We ran PBEsol on a pseudomorphically strained Rh thin film on an adsorbate-free cubic TaN(100) substrate (remark: the same calculation in r2SCAN+rVV10 missed its lab check on wetting; depends on the slab's thickness, as the crystal is unstable; a layer relaxed to another structure in this method; includes a change of the substrate itself; a form with a torn or sheared substrate is lower; a soft, vacancy-free slab, unlike the real crystal; the slab's layers can slide, which moves energies by 0.2 eV) and found that its film growth energy per atom for monolayer 2, referenced to the relaxed bulk metal is 0.78 eV.
We ran optB88-vdW//r²SCAN+rVV10 on the reaction Mo(C6H6)2 → C12H11Mo* + H* (by C-H scission) at a full inhibitor layer of acetylacetone (enol) (bound by Hacac → C5H7O2* + ½ H2; 2.7 per nm²), less one molecule per cell, on bare tungsten(110) (1.48 nm² periodic slab model) (remark: not checked against measurements; a spectator ligand has slipped on or left its metal; other bonds change too) and found that its ΔE‡ (from the adsorbed state) is 0.14 eV.
When an ordered monolayer of the phosphonic acid C11H25O4P (R-PO(OH)2 → RPO3H* + H*, R = 11-hydroxyundecyl, H* on a surface anion) on bare Cu2O(111) (3.23 molecules per nm², 1 per cell) is calculated with rev-vdW-DF2 (remark: this kind of calculation missed its lab check; such changes were mostly too negative; a non-stoichiometric surface may be more stable; includes a rearrangement of the surface), the Φ_coated − Φ_uncoated (step in E_vac at zero band bending) is -0.85 eV.
We ran r²SCAN+rVV10 on the removal of one surface atom as InCl(g) on InP(110) slab, initially bare, with Cl surface coverage of 1.4 atoms per square nanometre (in-plane supercell area: 1.47 nm2) (remark: not checked against measurements; an upper bound) and found that its removal energy at the easiest site found, with any ligands taken from the surface is 2.83 eV.
We ran HSE06 on As on N's site next to a vacancy of Ga in wurtzite GaN [P63mc] (net spin 1 μB at charge 0 and 0 μB at charge -1) (remark: the same atoms are lower as another defect; it has rearranged away from the named sites; one charge is never the lowest (negative U)) and found that its configuration coordinate displacement ΔQ for the 0/-1 transition is 10.62 amu^½ Å and its maximum atomic displacement between charge states 0 and -1 is 0.96 Å.
When acetic acid on clean Pd(111) (0.95 intact molecules per nm²) is calculated with rev-vdW-DF2, the shortest O_ads–Pd_surf bond distance is 2.20 Å.
We ran CCSD(T)//ωB97X-D3(BJ) on gaseous Zn(NEtMe) (name: (ethylmethylamido)zinc) (remark: not checked against measurements; the ion is at best metastable) and found that its adiabatic ionization potential is 7.30 eV.
We ran LAK on r²SCAN geometries on an O atom (bonded to 2 Ga and 2 Zn at 1.87 to 2.32 Å) in amorphous In-Ga-Zn oxide (In:Ga:Zn = 1:1:4) (defect-free, quenched sample 4) (remark: such values missed their lab check; a learned potential made the glass; the sign means little, as η is near 1) and found that its ¹⁷O C_Q is -3.33 MHz.
When gaseous GeCl3(OSiMe3) (name: trichloro(trimethylsiloxy)germane) is calculated with ωB97M-V without VV10//ωB97X-D3(BJ), the μ is 2.04 D.
When the gas-phase dissociative ionization e⁻ + InMe2F → InMeF + CH3⁺ + 2 e⁻ is calculated with CCSD(T)//ωB97X-D3(BJ) (remark: not checked against measurements), the thermochemical onset at 0 K is 12.48 eV.
We ran r²SCAN+rVV10 on hydroxylated wurtzite ZnO(0001), with 5.6 bridging OH per nm², after adsorbing 1.8 HF per nm² (1.08 nm² cell) (remark: a rebuilt layer, which a real surface needn't reach; the polar slab has an unscreened field) and found that its broken back-bond count per simulation cell is 6.
When the reaction CO2* → CO* + O* on Si-terminated IrSi(011) (axes b < a < c) is calculated with r²SCAN+rVV10//rev-vdW-DF2 (remark: not checked against measurements), the reaction energy at infinite separation of the adsorbed species is 0.50 eV.